Relaxed structures from a DFT study of the etch step *Mg + *OH + HCl(g) + H2O(g) → *Mg-Cl + H2O(g) + H2O(g) (HCl turning OH into H2O, with H2O as the proton's relay) on hydroxylated MgO(111), with 13.1 bridging OH per nm²

They can include metastable forms, forms that only their symmetry keeps from distorting, and reference structures, such as a clean host or a free molecule. Many lattices were held, and may come from another functional. Learned potentials proposed many of the starting structures, and made any amorphous part.

A slab (1 Cl, 27 H, 36 Mg and 49 O atoms), relaxed in r2SCAN+rVV10 with the first 36 atoms held:
113
Lattice="10.2758 0 0 -5.1379 8.8991 0 0 0 25" pbc="T T F"
H 0.854 1.482 6
H 5.992 1.482 6
H 3.423 2.966 6
H 8.561 2.966 6
H 0.854 4.449 6
H 5.992 4.449 6
H -1.714 5.932 6
H 3.423 5.932 6
H 0.854 7.415 6
H 5.992 7.415 6
H -1.715 8.898 6
H 3.424 8.898 6
O 0.855 1.48 6.954
O 5.993 1.48 6.954
O 3.424 2.963 6.954
O 8.562 2.963 6.954
O 0.855 4.446 6.954
O 5.993 4.446 6.954
O -1.714 5.929 6.954
O 3.424 5.929 6.954
O 0.855 7.412 6.954
O 5.993 7.412 6.954
O -1.714 8.896 6.954
O 3.424 8.896 6.954
Mg 2.567 1.48 8.017
Mg 7.705 1.48 8.017
Mg -0.002 2.963 8.017
Mg 5.136 2.963 8.017
Mg 2.567 4.446 8.017
Mg 7.705 4.446 8.017
Mg -0.002 5.93 8.017
Mg 5.136 5.93 8.017
Mg -2.57 7.413 8.017
Mg 2.567 7.413 8.017
Mg -0.002 8.896 8.017
Mg 5.136 8.896 8.017
O 6.851 0.002 9.237
O 4.278 1.48 9.234
O 9.416 1.479 9.236
O 1.709 2.961 9.232
O 6.849 2.963 9.241
O -0.861 4.444 9.231
O 4.282 4.446 9.233
O 1.715 5.932 9.225
O 6.85 5.925 9.24
O -0.861 7.417 9.228
O 4.281 7.411 9.233
O -3.426 8.894 9.234
Mg 0.864 1.474 10.44
Mg 5.983 1.473 10.447
Mg 8.556 2.962 10.435
Mg 0.871 4.45 10.421
Mg -1.719 5.94 10.433
Mg 3.428 5.93 10.447
Mg 0.855 7.419 10.442
Mg 3.422 8.886 10.445
Mg 3.424 2.961 10.451
Mg 5.986 4.449 10.451
Mg 5.992 7.411 10.457
Mg -1.717 8.894 10.454
O -0.019 2.961 11.649
O 5.129 2.958 11.65
O 2.569 4.445 11.636
O 0.002 5.939 11.6
O 5.138 8.893 11.645
O 2.56 1.476 11.66
O 7.714 1.499 11.683
O 7.716 4.427 11.691
O 5.136 5.928 11.664
O -2.571 7.402 11.66
O 2.57 7.421 11.652
O -0.002 8.895 11.653
Mg -0.837 1.451 12.804
Mg 6.79 2.938 12.843
Mg -0.78 4.493 12.761
Mg 1.703 0.01 12.911
Mg 4.267 1.462 12.897
Mg 1.719 2.971 12.892
Mg 4.272 4.453 12.886
Mg -3.427 5.945 12.906
Mg 1.72 5.931 12.856
Mg -0.866 7.397 12.872
Mg 4.272 7.418 12.9
Mg 1.692 8.87 12.913
O 8.561 0.062 13.926
O 0.801 1.513 13.921
O 5.995 1.48 13.927
O 3.433 2.961 13.931
O 0.848 4.445 13.882
O 6.017 4.43 13.931
O 3.421 5.935 13.938
O 0.836 7.383 13.926
O 5.984 7.42 13.939
O -1.722 8.869 13.937
O -1.709 5.831 13.956
O -1.784 3.141 14.212
H -2.066 4.063 14.446
H 0.749 4.696 14.813
H 5.981 1.45 14.883
H 0.745 1.627 14.872
H 3.33 2.973 14.881
H 5.873 4.436 14.877
H 3.256 5.913 14.881
H -1.363 5.959 14.857
H 0.758 7.166 14.863
H -4.253 7.425 14.894
H -1.67 8.808 14.891
H 3.455 8.885 14.879
H -1.3 2.832 15.037
O -0.417 2.687 16.405
H -0.199 3.653 16.565
Cl 0.029 5.662 16.644
H -0.856 2.403 17.214

A slab (1 Cl, 27 H, 36 Mg and 49 O atoms), relaxed in r2SCAN+rVV10 with the first 36 atoms held:
113
Lattice="10.2758 0 0 -5.1379 8.8991 0 0 0 25" pbc="T T F"
H 0.854 1.482 6
H 5.992 1.482 6
H 3.423 2.966 6
H 8.561 2.966 6
H 0.854 4.449 6
H 5.992 4.449 6
H -1.714 5.932 6
H 3.423 5.932 6
H 0.854 7.415 6
H 5.992 7.415 6
H -1.715 8.898 6
H 3.424 8.898 6
O 0.855 1.48 6.954
O 5.993 1.48 6.954
O 3.424 2.963 6.954
O 8.562 2.963 6.954
O 0.855 4.446 6.954
O 5.993 4.446 6.954
O -1.714 5.929 6.954
O 3.424 5.929 6.954
O 0.855 7.412 6.954
O 5.993 7.412 6.954
O -1.714 8.896 6.954
O 3.424 8.896 6.954
Mg 2.567 1.48 8.017
Mg 7.705 1.48 8.017
Mg -0.002 2.963 8.017
Mg 5.136 2.963 8.017
Mg 2.567 4.446 8.017
Mg 7.705 4.446 8.017
Mg -0.002 5.93 8.017
Mg 5.136 5.93 8.017
Mg -2.57 7.413 8.017
Mg 2.567 7.413 8.017
Mg -0.002 8.896 8.017
Mg 5.136 8.896 8.017
O 6.851 0.001 9.239
O 4.28 1.48 9.233
O 9.416 1.479 9.234
O 1.709 2.963 9.232
O 6.848 2.961 9.237
O -0.859 4.446 9.231
O 4.278 4.446 9.233
O 1.714 5.932 9.232
O 6.85 5.926 9.235
O -0.858 7.415 9.23
O 4.279 7.41 9.231
O -3.424 8.894 9.229
Mg 0.871 1.475 10.428
Mg 5.985 1.474 10.448
Mg 8.556 2.962 10.429
Mg 0.866 4.451 10.433
Mg 5.983 4.452 10.442
Mg -1.716 5.94 10.435
Mg 5.993 7.408 10.448
Mg 3.421 8.885 10.438
Mg 3.421 2.964 10.452
Mg 3.423 5.93 10.455
Mg 0.855 7.416 10.452
Mg -1.711 8.894 10.451
O 2.564 1.479 11.648
O -0.019 2.963 11.645
O 5.128 2.966 11.646
O 0.002 5.935 11.624
O 5.143 8.885 11.623
O 7.716 1.496 11.687
O 2.559 4.447 11.656
O 7.713 4.426 11.66
O 5.136 5.929 11.657
O -2.568 7.404 11.654
O 2.569 7.423 11.665
O 0.001 8.897 11.659
Mg -0.787 1.446 12.771
Mg 6.791 2.987 12.828
Mg -0.832 4.482 12.778
Mg 4.275 1.475 12.883
Mg 1.714 2.962 12.903
Mg 4.271 4.46 12.898
Mg -3.43 5.939 12.895
Mg 1.7 5.916 12.894
Mg -0.864 7.397 12.897
Mg 4.27 7.425 12.886
Mg -3.417 8.897 12.88
Mg 1.707 8.882 12.908
O 0.843 1.48 13.904
O 6.017 1.499 13.932
O 3.435 2.963 13.931
O 0.805 4.424 13.91
O 6 4.446 13.925
O -1.711 5.866 13.911
O 3.413 5.949 13.934
O 0.85 7.403 13.934
O 5.98 7.429 13.928
O -1.706 8.889 13.931
O 8.571 0.094 13.954
O 8.472 2.839 14.164
H 8.192 1.959 14.5
H 0.682 1.398 14.85
H 8.833 0.022 14.877
H 5.872 1.499 14.877
H 3.337 2.964 14.882
H 0.619 4.419 14.856
H 6.083 4.434 14.878
H -1.603 5.731 14.859
H 3.379 5.907 14.889
H 0.824 7.332 14.887
H -4.257 7.428 14.884
H -1.77 8.868 14.885
H -1.545 3.364 15.005
O -0.447 1.138 16.507
Cl -1.009 4.181 16.623
H -0.61 2.1 16.656
H -0.232 0.797 17.38

A slab (1 Cl, 27 H, 36 Mg and 49 O atoms), relaxed in r2SCAN+rVV10 with the first 36 atoms held:
113
Lattice="10.2758 0 0 -5.1379 8.8991 0 0 0 25" pbc="T T F"
H 0.854 1.482 6
H 5.992 1.482 6
H 3.423 2.966 6
H 8.561 2.966 6
H 0.854 4.449 6
H 5.992 4.449 6
H -1.714 5.932 6
H 3.423 5.932 6
H 0.854 7.415 6
H 5.992 7.415 6
H -1.715 8.898 6
H 3.424 8.898 6
O 0.855 1.48 6.954
O 5.993 1.48 6.954
O 3.424 2.963 6.954
O 8.562 2.963 6.954
O 0.855 4.446 6.954
O 5.993 4.446 6.954
O -1.714 5.929 6.954
O 3.424 5.929 6.954
O 0.855 7.412 6.954
O 5.993 7.412 6.954
O -1.714 8.896 6.954
O 3.424 8.896 6.954
Mg 2.567 1.48 8.017
Mg 7.705 1.48 8.017
Mg -0.002 2.963 8.017
Mg 5.136 2.963 8.017
Mg 2.567 4.446 8.017
Mg 7.705 4.446 8.017
Mg -0.002 5.93 8.017
Mg 5.136 5.93 8.017
Mg -2.57 7.413 8.017
Mg 2.567 7.413 8.017
Mg -0.002 8.896 8.017
Mg 5.136 8.896 8.017
O 6.854 0.004 9.236
O 4.278 1.481 9.226
O 9.416 1.483 9.238
O 1.702 2.964 9.237
O 6.851 2.962 9.24
O -0.859 4.444 9.241
O 4.278 4.446 9.229
O 1.711 5.931 9.228
O 6.853 5.922 9.237
O -0.857 7.413 9.226
O 4.281 7.41 9.227
O -3.426 8.894 9.226
Mg 0.86 1.474 10.438
Mg 5.984 1.478 10.441
Mg 3.419 2.964 10.444
Mg 5.986 4.447 10.444
Mg 0.862 4.452 10.442
Mg -1.713 5.937 10.44
Mg 3.422 5.928 10.442
Mg 0.857 7.417 10.443
Mg 5.995 7.408 10.439
Mg -1.713 8.896 10.439
Mg 3.426 8.888 10.438
Mg 8.56 2.962 10.452
O 2.562 1.481 11.639
O 5.126 2.964 11.634
O 2.56 4.446 11.648
O 0.005 5.94 11.634
O 5.14 5.924 11.644
O -2.569 7.407 11.643
O 2.568 7.418 11.641
O -0.001 8.898 11.635
O 5.141 8.888 11.622
O 7.723 1.505 11.694
O -0.032 2.96 11.694
O 7.719 4.419 11.691
Mg 9.454 1.417 12.838
Mg 6.777 2.957 12.848
Mg -0.824 4.509 12.827
Mg 4.272 1.476 12.871
Mg 1.716 2.959 12.891
Mg 4.268 4.45 12.88
Mg 1.719 5.94 12.883
Mg 6.843 5.939 12.89
Mg -0.856 7.428 12.875
Mg 4.281 7.405 12.86
Mg -3.418 8.89 12.861
Mg 1.709 8.895 12.884
O 3.419 0.001 13.918
O 0.854 1.471 13.906
O 5.98 1.48 13.899
O 3.426 2.964 13.921
O 5.987 4.448 13.908
O 0.854 4.455 13.903
O -1.709 5.939 13.901
O 3.426 5.937 13.92
O 0.852 7.416 13.922
O 5.984 7.426 13.917
O 3.429 8.895 13.904
H 0.735 4.388 14.849
H -1.695 5.819 14.849
H 3.44 0.005 14.874
H 0.836 1.335 14.854
H 5.995 1.388 14.856
H 3.457 2.93 14.876
Cl -1.705 3.029 14.861
H 6.055 4.364 14.858
H 3.442 5.942 14.875
H -4.327 7.497 14.87
H 0.843 7.451 14.877
H 3.567 8.849 14.85
H -0.839 1.506 16.091
H 7.163 2.041 16.307
O 9.738 0.689 16.544
H 7.268 0.632 16.826
O 6.644 1.366 16.779
H -0.479 0.926 17.475

A slab (1 Cl, 27 H, 36 Mg and 49 O atoms), relaxed in r2SCAN+rVV10 with the first 36 atoms held:
113
Lattice="10.2758 0 0 -5.1379 8.8991 0 0 0 25" pbc="T T F"
H 0.854 1.482 6
H 5.992 1.482 6
H 3.423 2.966 6
H 8.561 2.966 6
H 0.854 4.449 6
H 5.992 4.449 6
H -1.714 5.932 6
H 3.423 5.932 6
H 0.854 7.415 6
H 5.992 7.415 6
H -1.715 8.898 6
H 3.424 8.898 6
O 0.855 1.48 6.954
O 5.993 1.48 6.954
O 3.424 2.963 6.954
O 8.562 2.963 6.954
O 0.855 4.446 6.954
O 5.993 4.446 6.954
O -1.714 5.929 6.954
O 3.424 5.929 6.954
O 0.855 7.412 6.954
O 5.993 7.412 6.954
O -1.714 8.896 6.954
O 3.424 8.896 6.954
Mg 2.567 1.48 8.017
Mg 7.705 1.48 8.017
Mg -0.002 2.963 8.017
Mg 5.136 2.963 8.017
Mg 2.567 4.446 8.017
Mg 7.705 4.446 8.017
Mg -0.002 5.93 8.017
Mg 5.136 5.93 8.017
Mg -2.57 7.413 8.017
Mg 2.567 7.413 8.017
Mg -0.002 8.896 8.017
Mg 5.136 8.896 8.017
O 6.853 0.004 9.235
O 4.277 1.481 9.228
O 9.417 1.481 9.239
O 1.703 2.963 9.239
O 6.85 2.963 9.238
O -0.859 4.445 9.241
O 4.278 4.445 9.23
O 1.711 5.93 9.227
O 6.853 5.923 9.239
O -0.858 7.412 9.227
O 4.282 7.411 9.228
O -3.427 8.894 9.23
Mg 0.858 1.474 10.443
Mg 5.983 1.48 10.437
Mg 3.419 2.963 10.445
Mg 8.561 2.963 10.449
Mg 5.986 4.446 10.443
Mg 0.861 4.453 10.441
Mg -1.712 5.938 10.441
Mg 3.423 5.927 10.442
Mg 0.855 7.415 10.438
Mg 5.995 7.409 10.445
Mg -1.716 8.894 10.443
Mg 3.428 8.888 10.437
O 5.135 -0.001 11.632
O 2.557 1.479 11.649
O 5.127 2.962 11.637
O 2.561 4.446 11.649
O 0.005 5.943 11.638
O 5.14 5.921 11.648
O -2.568 7.407 11.65
O 2.57 7.413 11.63
O 5.14 8.887 11.638
O 7.719 1.508 11.683
O -0.032 2.964 11.687
O 7.72 4.42 11.687
Mg 9.444 1.422 12.846
Mg 6.785 2.957 12.848
Mg -0.825 4.503 12.827
Mg 1.71 8.893 12.849
Mg 4.271 1.475 12.87
Mg 1.714 2.965 12.883
Mg 4.272 4.45 12.882
Mg 1.72 5.945 12.881
Mg 6.849 5.932 12.882
Mg -0.849 7.426 12.886
Mg 4.28 7.404 12.87
Mg -3.421 8.889 12.882
O 3.425 0 13.925
O 0.858 1.476 13.911
O 5.984 1.474 13.896
O 3.426 2.962 13.918
O 5.99 4.446 13.911
O 0.857 4.456 13.901
O -1.708 5.934 13.905
O 3.426 5.933 13.924
O 0.863 7.424 13.924
O 5.992 7.412 13.92
O 3.424 8.885 13.893
H 5.992 1.358 14.847
H 0.665 1.534 14.845
Cl -1.692 2.99 14.835
H 0.729 4.438 14.847
H -1.675 5.787 14.849
H 3.268 8.867 14.839
H 3.442 2.952 14.873
H 6.116 4.323 14.85
H 3.418 5.96 14.879
H 5.976 7.401 14.874
H 0.946 7.57 14.866
H -1.711 8.894 14.88
H 7.651 1.41 16.012
O 7.251 0.625 16.438
H 7.535 0.684 17.364
H 9.259 1.428 18.707
O 8.495 0.944 19.039
H 8.858 0.125 19.39

A slab (1 Cl, 27 H, 36 Mg and 49 O atoms), relaxed in r2SCAN+rVV10 with the first 36 atoms held:
113
Lattice="10.2758 0 0 -5.1379 8.8991 0 0 0 25" pbc="T T F"
H 0.854 1.482 6
H 5.992 1.482 6
H 3.423 2.966 6
H 8.561 2.966 6
H 0.854 4.449 6
H 5.992 4.449 6
H -1.714 5.932 6
H 3.423 5.932 6
H 0.854 7.415 6
H 5.992 7.415 6
H -1.715 8.898 6
H 3.424 8.898 6
O 0.855 1.48 6.954
O 5.993 1.48 6.954
O 3.424 2.963 6.954
O 8.562 2.963 6.954
O 0.855 4.446 6.954
O 5.993 4.446 6.954
O -1.714 5.929 6.954
O 3.424 5.929 6.954
O 0.855 7.412 6.954
O 5.993 7.412 6.954
O -1.714 8.896 6.954
O 3.424 8.896 6.954
Mg 2.567 1.48 8.017
Mg 7.705 1.48 8.017
Mg -0.002 2.963 8.017
Mg 5.136 2.963 8.017
Mg 2.567 4.446 8.017
Mg 7.705 4.446 8.017
Mg -0.002 5.93 8.017
Mg 5.136 5.93 8.017
Mg -2.57 7.413 8.017
Mg 2.567 7.413 8.017
Mg -0.002 8.896 8.017
Mg 5.136 8.896 8.017
O 4.281 1.479 9.233
O 9.419 1.477 9.232
O 1.711 2.961 9.228
O 6.852 2.965 9.235
O -0.86 4.446 9.233
O 4.279 4.446 9.228
O 1.707 5.93 9.233
O 6.849 5.929 9.238
O -0.861 7.414 9.236
O 4.28 7.412 9.232
O -3.425 8.89 9.238
O 1.713 8.897 9.231
Mg 3.422 0.004 10.444
Mg 3.421 2.961 10.448
Mg 8.562 2.951 10.439
Mg 0.861 4.439 10.434
Mg 5.982 4.435 10.434
Mg -1.715 5.932 10.433
Mg 3.423 5.928 10.442
Mg 0.863 7.419 10.435
Mg 5.986 7.419 10.444
Mg 0.856 1.478 10.453
Mg 5.996 1.479 10.452
Mg 3.425 8.897 10.453
O 2.567 1.476 11.648
O -0.001 2.958 11.634
O 5.137 2.966 11.646
O 2.563 4.445 11.642
O 5.127 5.926 11.64
O 2.567 7.413 11.647
O 0.013 8.895 11.645
O 7.711 1.483 11.659
O -2.562 4.461 11.665
O -0.027 5.933 11.651
O -2.567 7.39 11.689
O 5.14 8.89 11.663
Mg -0.839 4.414 12.803
Mg 1.722 5.931 12.85
Mg 6.789 5.89 12.8
Mg -0.811 7.455 12.823
Mg 1.714 0.016 12.9
Mg 4.274 1.48 12.877
Mg 9.414 1.489 12.9
Mg 6.845 2.948 12.891
Mg 1.703 2.977 12.897
Mg 4.266 4.433 12.89
Mg 4.289 7.413 12.881
Mg 1.727 8.886 12.906
O 0.849 1.487 13.93
O 5.991 1.472 13.927
O -1.71 3.018 13.921
O 3.418 2.955 13.931
O 6.001 4.45 13.911
O 0.815 4.483 13.891
O 3.431 5.935 13.922
O -1.717 8.864 13.923
O 3.448 8.889 13.941
O -4.21 7.371 13.95
O 0.847 7.4 13.955
O -1.75 6.076 14.201
H -2.336 6.8 14.511
H 0.798 6.957 14.817
H 8.478 0 14.891
H 3.631 0.085 14.859
H 0.877 1.519 14.885
H 5.94 1.544 14.882
H 3.409 2.926 14.887
H -1.637 3.073 14.874
H 6.006 4.464 14.866
H 0.738 4.586 14.851
H 3.302 5.9 14.87
H 5.809 7.399 14.873
H -1.187 5.863 15.043
H 0.302 8.626 15.459
O 5.02 0.092 16.257
Cl -0.114 5.754 16.569
H -0.189 8.206 16.824

A slab (1 Cl, 27 H, 36 Mg and 49 O atoms), relaxed in r2SCAN+rVV10 with the first 36 atoms held:
113
Lattice="10.2758 0 0 -5.1379 8.8991 0 0 0 25" pbc="T T F"
H 0.854 1.482 6
H 5.992 1.482 6
H 3.423 2.966 6
H 8.561 2.966 6
H 0.854 4.449 6
H 5.992 4.449 6
H -1.714 5.932 6
H 3.423 5.932 6
H 0.854 7.415 6
H 5.992 7.415 6
H -1.715 8.898 6
H 3.424 8.898 6
O 0.855 1.48 6.954
O 5.993 1.48 6.954
O 3.424 2.963 6.954
O 8.562 2.963 6.954
O 0.855 4.446 6.954
O 5.993 4.446 6.954
O -1.714 5.929 6.954
O 3.424 5.929 6.954
O 0.855 7.412 6.954
O 5.993 7.412 6.954
O -1.714 8.896 6.954
O 3.424 8.896 6.954
Mg 2.567 1.48 8.017
Mg 7.705 1.48 8.017
Mg -0.002 2.963 8.017
Mg 5.136 2.963 8.017
Mg 2.567 4.446 8.017
Mg 7.705 4.446 8.017
Mg -0.002 5.93 8.017
Mg 5.136 5.93 8.017
Mg -2.57 7.413 8.017
Mg 2.567 7.413 8.017
Mg -0.002 8.896 8.017
Mg 5.136 8.896 8.017
O 4.279 1.482 9.231
O 9.418 1.477 9.229
O 1.714 2.96 9.231
O 6.849 2.966 9.234
O -0.859 4.447 9.231
O 4.278 4.446 9.233
O 1.709 5.929 9.232
O 6.848 5.931 9.236
O -0.86 7.413 9.234
O 4.28 7.412 9.233
O -3.424 8.892 9.238
O 1.714 8.898 9.229
Mg 3.421 0.007 10.439
Mg 5.993 1.484 10.448
Mg 8.56 2.952 10.434
Mg 0.866 4.441 10.433
Mg 5.982 4.439 10.441
Mg -1.719 5.931 10.429
Mg 0.87 7.417 10.429
Mg 5.986 7.418 10.447
Mg 0.856 1.476 10.452
Mg 3.423 2.962 10.454
Mg 3.421 5.928 10.452
Mg 3.427 8.897 10.451
O 5.143 0.007 11.624
O 0.002 2.956 11.623
O -0.019 5.93 11.647
O 5.128 5.925 11.645
O 2.564 7.412 11.648
O 2.57 1.468 11.665
O 7.708 1.487 11.653
O 5.136 2.963 11.657
O 2.559 4.445 11.655
O -2.563 4.465 11.658
O -2.56 7.395 11.688
O -5.135 8.893 11.659
Mg -0.831 4.408 12.776
Mg 6.792 5.902 12.824
Mg -0.789 7.447 12.777
Mg 1.708 0.009 12.91
Mg -0.863 1.494 12.896
Mg 4.271 1.467 12.888
Mg 1.7 2.975 12.893
Mg 6.847 2.951 12.895
Mg 4.271 4.432 12.898
Mg 1.714 5.93 12.903
Mg 4.277 7.416 12.88
Mg 1.722 8.893 12.881
O 8.572 0.001 13.929
O 0.85 1.489 13.934
O 5.982 1.463 13.928
O 3.413 2.944 13.934
O -1.71 3.025 13.909
O 6 4.446 13.923
O 0.805 4.467 13.908
O 3.436 5.93 13.932
O -4.253 7.39 13.933
O 0.844 7.412 13.908
O -1.704 8.804 13.954
O -1.8 6.049 14.167
H -2.11 6.915 14.51
H 8.512 0.021 14.883
H 6.017 1.458 14.884
H 0.824 1.564 14.887
H 3.375 2.981 14.888
H -1.6 3.157 14.857
H 0.621 4.469 14.855
H 6.082 4.455 14.877
H 3.323 5.928 14.881
H 5.86 7.385 14.876
H 0.686 7.5 14.853
H -1.445 8.861 14.88
H -1.526 5.526 15.004
O -0.437 7.755 16.517
Cl -0.966 4.707 16.617
H -0.588 6.79 16.657
H -0.242 8.093 17.396

A slab (1 Cl, 27 H, 36 Mg and 49 O atoms), relaxed in r2SCAN+rVV10 with the first 36 atoms held:
113
Lattice="10.2758 0 0 -5.1379 8.8991 0 0 0 25" pbc="T T F"
H 0.854 1.482 6
H 5.992 1.482 6
H 3.423 2.966 6
H 8.561 2.966 6
H 0.854 4.449 6
H 5.992 4.449 6
H -1.714 5.932 6
H 3.423 5.932 6
H 0.854 7.415 6
H 5.992 7.415 6
H -1.715 8.898 6
H 3.424 8.898 6
O 0.855 1.48 6.954
O 5.993 1.48 6.954
O 3.424 2.963 6.954
O 8.562 2.963 6.954
O 0.855 4.446 6.954
O 5.993 4.446 6.954
O -1.714 5.929 6.954
O 3.424 5.929 6.954
O 0.855 7.412 6.954
O 5.993 7.412 6.954
O -1.714 8.896 6.954
O 3.424 8.896 6.954
Mg 2.567 1.48 8.017
Mg 7.705 1.48 8.017
Mg -0.002 2.963 8.017
Mg 5.136 2.963 8.017
Mg 2.567 4.446 8.017
Mg 7.705 4.446 8.017
Mg -0.002 5.93 8.017
Mg 5.136 5.93 8.017
Mg -2.57 7.413 8.017
Mg 2.567 7.413 8.017
Mg -0.002 8.896 8.017
Mg 5.136 8.896 8.017
O 4.281 1.481 9.228
O 9.421 1.478 9.227
O 1.712 2.961 9.229
O 6.853 2.97 9.234
O -0.858 4.448 9.239
O 4.278 4.446 9.229
O 1.703 5.928 9.236
O 6.851 5.93 9.24
O -0.859 7.41 9.238
O 4.279 7.412 9.227
O -3.423 8.888 9.239
O 1.711 8.897 9.225
Mg 3.427 0.003 10.443
Mg 0.857 1.475 10.447
Mg 5.995 1.483 10.439
Mg 3.423 2.961 10.445
Mg 8.565 2.954 10.439
Mg 0.861 4.437 10.44
Mg 5.985 4.443 10.44
Mg -1.713 5.93 10.449
Mg 3.421 5.929 10.443
Mg 0.859 7.417 10.437
Mg 5.983 7.414 10.443
Mg 3.426 8.895 10.439
O 5.141 0.001 11.631
O 2.57 1.475 11.645
O 7.711 1.486 11.63
O 0.004 2.952 11.637
O 5.141 2.966 11.644
O 2.561 4.444 11.647
O 5.125 5.929 11.635
O 2.564 7.409 11.633
O -2.555 4.471 11.684
O -0.032 5.931 11.69
O -2.552 7.387 11.692
O 5.137 8.888 11.65
Mg 6.859 0.006 12.846
Mg -0.825 4.384 12.829
Mg 6.782 5.928 12.828
Mg 1.713 0 12.884
Mg 4.292 1.486 12.881
Mg 9.414 1.46 12.886
Mg 1.72 2.952 12.884
Mg 6.844 2.951 12.878
Mg 4.27 4.441 12.88
Mg 1.717 5.928 12.871
Mg 4.264 7.422 12.891
Mg -0.824 7.469 12.851
O 0.855 1.478 13.921
O 5.998 1.471 13.916
O 3.425 2.958 13.922
O 8.563 2.957 13.901
O 0.855 4.442 13.902
O 5.989 4.447 13.9
O 3.42 5.926 13.921
O 0.862 7.417 13.901
O 5.99 7.406 13.903
O -1.712 8.897 13.911
O 3.41 8.893 13.928
H 0.721 4.506 14.845
H 6.097 4.524 14.846
Cl -1.731 5.88 14.842
H 3.509 0.047 14.863
H 8.343 0.032 14.864
H 0.844 1.445 14.875
H 6.165 1.377 14.856
H 3.476 2.943 14.875
H -1.725 3.056 14.851
H 3.419 5.962 14.875
H -4.18 7.351 14.85
H 0.955 7.439 14.852
H -0.985 7.364 16.05
O 6.94 0.292 16.557
O -0.718 8.084 16.676
H 0.911 8.792 16.653
H 7.173 0.599 17.437
H -1.119 7.831 17.513

A slab (1 Cl, 27 H, 36 Mg and 49 O atoms), relaxed in r2SCAN+rVV10 with the first 36 atoms held:
113
Lattice="10.2758 0 0 -5.1379 8.8991 0 0 0 25" pbc="T T F"
H 0.854 1.482 6
H 5.992 1.482 6
H 3.423 2.966 6
H 8.561 2.966 6
H 0.854 4.449 6
H 5.992 4.449 6
H -1.714 5.932 6
H 3.423 5.932 6
H 0.854 7.415 6
H 5.992 7.415 6
H -1.715 8.898 6
H 3.424 8.898 6
O 0.855 1.48 6.954
O 5.993 1.48 6.954
O 3.424 2.963 6.954
O 8.562 2.963 6.954
O 0.855 4.446 6.954
O 5.993 4.446 6.954
O -1.714 5.929 6.954
O 3.424 5.929 6.954
O 0.855 7.412 6.954
O 5.993 7.412 6.954
O -1.714 8.896 6.954
O 3.424 8.896 6.954
Mg 2.567 1.48 8.017
Mg 7.705 1.48 8.017
Mg -0.002 2.963 8.017
Mg 5.136 2.963 8.017
Mg 2.567 4.446 8.017
Mg 7.705 4.446 8.017
Mg -0.002 5.93 8.017
Mg 5.136 5.93 8.017
Mg -2.57 7.413 8.017
Mg 2.567 7.413 8.017
Mg -0.002 8.896 8.017
Mg 5.136 8.896 8.017
O 4.281 1.48 9.225
O 9.419 1.478 9.229
O 1.711 2.962 9.226
O 6.854 2.969 9.234
O -0.858 4.448 9.239
O 4.278 4.448 9.226
O 1.703 5.929 9.239
O 6.851 5.93 9.238
O -0.859 7.41 9.238
O 4.278 7.412 9.229
O -3.424 8.888 9.236
O 1.712 8.897 9.228
Mg 3.426 0.003 10.437
Mg 0.857 1.477 10.444
Mg 5.996 1.482 10.44
Mg 3.423 2.964 10.439
Mg 8.564 2.955 10.44
Mg 0.862 4.439 10.442
Mg 5.985 4.444 10.438
Mg -1.713 5.93 10.448
Mg 3.419 5.93 10.446
Mg 0.861 7.419 10.444
Mg 5.984 7.414 10.44
Mg 3.423 8.894 10.447
O 5.14 0.002 11.632
O 2.569 1.476 11.634
O 7.707 1.484 11.645
O 0.004 2.953 11.635
O 5.14 2.971 11.627
O 2.561 4.444 11.648
O 5.127 5.929 11.636
O 5.14 8.889 11.647
O -2.555 4.472 11.684
O -0.031 5.931 11.692
O -2.554 7.386 11.688
O 2.561 7.412 11.65
Mg -0.823 4.386 12.829
Mg 6.783 5.926 12.832
Mg -0.827 7.47 12.845
Mg 1.709 0.002 12.873
Mg 6.85 0.012 12.892
Mg 4.284 1.493 12.852
Mg 9.42 1.469 12.879
Mg 1.73 2.954 12.89
Mg 6.841 2.952 12.876
Mg 4.268 4.434 12.877
Mg 1.717 5.93 12.886
Mg 4.271 7.414 12.884
O 3.424 0.005 13.896
O 0.854 1.477 13.92
O 5.985 1.483 13.918
O 3.431 2.955 13.927
O 8.565 2.96 13.899
O 0.854 4.44 13.904
O 5.986 4.445 13.9
O 3.427 5.927 13.922
O 0.852 7.415 13.914
O 5.994 7.41 13.907
O 3.426 8.894 13.922
H -1.72 3.082 14.846
Cl -1.728 5.887 14.837
H 3.404 0.044 14.851
H 8.56 0.026 14.876
H 0.894 1.505 14.873
H 5.807 1.591 14.856
H 3.587 2.859 14.868
H 0.755 4.479 14.853
H 6.061 4.469 14.852
H 3.441 5.88 14.876
H -4.164 7.326 14.851
H 0.815 7.441 14.868
H -1.256 7.415 16.14
O 4.644 1.907 16.566
H 4.42 0.959 16.668
O -1.143 8.126 16.817
H 5.083 2.148 17.386
H -1.751 7.878 17.519
